Computed values

According to r2SCAN ΔSCF on r2SCAN+rVV10 geometries, a surface Co atom (bonded to 9 Co, and to I of the adsorbate; 0.1 Å above the adsorbate-free surface's top heavy atom; one of 4 alike) beside intact adsorbed SiH2I2 on clean Co(0001) surface (coverage 1.19 per nm²) (remark: its lab check passed, but had no case like this; at best metastable, as a reacted form is lower; about the mean of a spin-split line) has a XPS chemical shift of Co 2p3/2 from the substrate component of -0.14 eV, a Co 2p3/2 XPS shift due to initial-state effects, measured from the substrate's own peak of -0.20 eV and a final-state relaxation term in BE(Co 2p3/2) − BE(substrate Co 2p3/2) of 0.06 eV.

According to r2SCAN ΔSCF on r2SCAN+rVV10 geometries, a Co atom (bonded to 7 C, and to Si of the surface) of intact adsorbed CoCp(CO)2 on dehydrated a-SiO2 surface carrying free OH groups (1.4 per nm²) alongside strained, exposed Si atoms (coverage 0.69 per nm²) (remark: not checked against measurements; one small patch, and a learned potential made the glass; the surface is metastable, as it has a lower form; at best metastable, as a reacted form is lower; less sure for a transition metal in a compound) has a Co 2p3/2 chemical shift referenced to Co bonded to 7 C in gaseous cyclopentadienylcobalt dicarbonyl of 1.14 eV, an initial-state part of the Co 2p3/2 shift (relative to Co bonded to 7 C in gaseous CoCp(CO)2) of 2.11 eV and a final-state (screening) part of the Co 2p3/2 shift (relative to Co bonded to 7 C in gaseous CoCp(CO)2) of -0.97 eV.